Q: What does r2SCAN give for orthorhombic Ru<sub>2</sub>Ni<sub>6</sub>Th<sub>2</sub>P [Amm2, #38] (remark: the magnetic order is undecided)?
A: The largest atomic magnetic moment is 0.23 Bohr magnetons, the saturation magnetic polarisation J<sub>s</sub> is 0.05 T, the absolute DOS spin polarization at E<sub>F</sub> is 16 % and the min(E<sub>non</sub>-FM) − E<sub>FM</sub> is 1 meV per magnetic atom.

Q: What does r²SCAN+rVV10 give for FeHf2Te2 [R3m]?
A: The largest atomic magnetic moment is 2.33 Bohr magnetons, the saturation magnetic polarisation J<sub>s</sub> is 0.06 T, the absolute DOS spin polarization at E<sub>F</sub> is 13 % and the min(E<sub>non</sub>-FM) − E<sub>FM</sub> is 6.8 meV per magnetic atom.

Task: estimate the r²SCAN+U result for tetragonal NiSr<sub>2</sub>O<sub>4</sub> [I4/mmm, #139].
Answer: largest atomic magnetic moment 0.85 Bohr magnetons, saturation magnetic polarisation J<sub>s</sub> 0.00 T, absolute DOS spin polarization at E<sub>F</sub> 100 % and min(E<sub>non</sub>-FM) − E<sub>FM</sub> 9.3 meV per magnetic atom

Q: What does r2SCAN give for K3W2Co4As6 [Immm] (remark: the magnetic order is undecided)?
A: The largest atomic magnetic moment is 1.38 Bohr magnetons, the saturation magnetic polarisation J<sub>s</sub> is 0.19 T, the absolute DOS spin polarization at E<sub>F</sub> is 46 % and the min(E<sub>non</sub>-FM) − E<sub>FM</sub> is 4 meV per magnetic atom.

Task: estimate the r2SCAN result for hexagonal Cu<sub>5</sub>Gd [P6/mmm, #191].
Answer: largest atomic magnetic moment 7.09 Bohr magnetons, saturation magnetic polarisation J<sub>s</sub> 0.99 T, absolute DOS spin polarization at E<sub>F</sub> 18 % and min(E<sub>non</sub>-FM) − E<sub>FM</sub> 3 meV per magnetic atom

Task: estimate the r2SCAN result for hexagonal Zr<sub>3</sub>KSe<sub>4</sub> [P-6m2, #187].
Answer: largest atomic magnetic moment 0.10 Bohr magnetons, saturation magnetic polarisation J<sub>s</sub> 0.03 T, absolute DOS spin polarization at E<sub>F</sub> 57 % and min(E<sub>non</sub>-FM) − E<sub>FM</sub> 2 meV per magnetic atom

Task: estimate the r2SCAN result for BaEuF4 [R-3m] (remark: the magnetic order is undecided).
Answer: largest atomic magnetic moment 6.78 Bohr magnetons, saturation magnetic polarisation J<sub>s</sub> 0.75 T and min(E<sub>non</sub>-FM) − E<sub>FM</sub> 0.0 meV per magnetic atom

Task: estimate the r2SCAN result for NpAs [R-3m].
Answer: largest atomic magnetic moment 3.67 Bohr magnetons, saturation magnetic polarisation J<sub>s</sub> 0.87 T, absolute DOS spin polarization at E<sub>F</sub> 16 % and min(E<sub>non</sub>-FM) − E<sub>FM</sub> 41 meV per magnetic atom
Experimentally, NpAs (NaCl type, Fm-3m) has an ordered moment of 2.5 μB (single crystal, for Np, field-induced ferromagnetic state at 50 kOe, neutron diffraction).

Task: estimate the r2SCAN result for orthorhombic SnCoTh [Pnma, #62].
Answer: largest atomic magnetic moment 1.36 Bohr magnetons, saturation magnetic polarisation J<sub>s</sub> 0.17 T, absolute DOS spin polarization at E<sub>F</sub> 3 % and min(E<sub>non</sub>-FM) − E<sub>FM</sub> 11 meV per magnetic atom

Task: estimate the r2SCAN result for Li3Ba4AgP2 [R3m].
Answer: largest atomic magnetic moment 0.08 Bohr magnetons, saturation magnetic polarisation J<sub>s</sub> 0.04 T and absolute DOS spin polarization at E<sub>F</sub> 13 %

Task: estimate the r²SCAN+rVV10 result for BiRu2Mo4Se8 [P-1] (remark: the magnetic order is undecided).
Answer: largest atomic magnetic moment 0.07 Bohr magnetons, saturation magnetic polarisation J<sub>s</sub> 0.01 T and absolute DOS spin polarization at E<sub>F</sub> 17 %

Q: What does r²SCAN+U give for tetragonal CoKO<sub>2</sub> [I-42d, #122]?
A: The largest atomic magnetic moment is 2.73 Bohr magnetons, the saturation magnetic polarisation J<sub>s</sub> is 0.00 T and the min(E<sub>non</sub>-FM) − E<sub>FM</sub> is -228 meV per magnetic atom.

Q: What does r²SCAN+rVV10 give for rhombohedral ZrCuGeTe<sub>3</sub> [R3m, #160] (remark: the magnetic order is undecided)?
A: The largest atomic magnetic moment is 0.40 Bohr magnetons, the saturation magnetic polarisation J<sub>s</sub> is 0.00 T, the absolute DOS spin polarization at E<sub>F</sub> is 0.0 % and the min(E<sub>non</sub>-FM) − E<sub>FM</sub> is -1.6 meV per magnetic atom.

Task: estimate the r2SCAN result for cubic AuCu<sub>4</sub>U [F-43m, #216].
Answer: largest atomic magnetic moment 2.25 Bohr magnetons, saturation magnetic polarisation J<sub>s</sub> 0.00 T, absolute DOS spin polarization at E<sub>F</sub> 0.0 % and min(E<sub>non</sub>-FM) − E<sub>FM</sub> -52 meV per magnetic atom

Task: estimate the r2SCAN result for Zr3Mn3AlAs2 [P-62m].
Answer: largest atomic magnetic moment 3.37 Bohr magnetons, saturation magnetic polarisation J<sub>s</sub> 0.62 T, absolute DOS spin polarization at E<sub>F</sub> 20 % and min(E<sub>non</sub>-FM) − E<sub>FM</sub> 72.5 meV per magnetic atom

Task: estimate the HSE06+D3 result for orthorhombic CuOCl [Pmmn, #59].
Answer: largest atomic magnetic moment 0.98 Bohr magnetons, saturation magnetic polarisation J<sub>s</sub> 0.00 T and min(E<sub>non</sub>-FM) − E<sub>FM</sub> -64 meV per magnetic atom